First-principles data

Calculations on Cd3GeTe4 (Pm-3m) with PET-OMat-S (machine-learned potential) yield a bulk modulus of 47 GPa. Calculations on RbAlS₂ (C2/c) with PBEsol yield a lowest optical phonon at the zone centre (negative if imaginary) of 29.30 cm⁻¹, an onset of strong absorption (10 per μm) of 4.331 eV, a reflectance at 589 nm of 13.12 %, a refractive index at 589 nm of 2.136, an extinction coefficient at 589 nm of 0.000 and a refractive index at 193 nm of 2.481. With HSE06, we obtain for Cs₃H₂F (I4/mmm) a theoretical smallest direct gap of 3.656 eV, a median energy of the optical transitions of 11.37 eV and an energy relative to the Cmcm structure of 2.35 meV/atom. With HSE06+D3, we obtain for F (R-3m) (at 6 GPa) (remark: doubtful: two programs disagree under rVV10) a volume of 11 Å³/atom. With PET-MAD-S 1.6 (machine-learned potential), we obtain for TiV3Rh12 (Im-3m) a lowest optical phonon at the zone centre (negative if imaginary) of 98.60 cm⁻¹. Calculations on Ag₃Cu₃Sn₂ (Pmmm) with HSE06 yield a volume of 17 Å³/atom. Calculations on ordered Mg₀.₈Hg₀.₂Te (R-3m) with PBEsol yield a volume of 26 Å³/atom. With SevenNet-0+D3(BJ) (machine-learned potential), we obtain for C₆H₆In₂F₂O₄ (P-1) a formation energy of -0.7 eV/atom. With LDA, we obtain for ordered Cd₀.₇₅Hg₀.₂₅S₀.₂₅Se₀.₇₅ (Pm) (remark: doubtful: it includes the strain energy of another functional's geometry) a formation energy of -0.4 eV/atom. Calculations on Ti₃AuIn₂ (P4/mmm) with rMS-RPBEl yield a volume of 18 Å³/atom. Calculations on Sc2TiO5 (Cmcm) (+0.8% biaxial strain in the (001) plane) with r2SCAN yield a mean electron effective mass of 3.71 m_e. With GFN1-xTB (tight binding), we obtain for Pb₃HgTe₄ (P4/mmm) a bulk modulus of 88 GPa.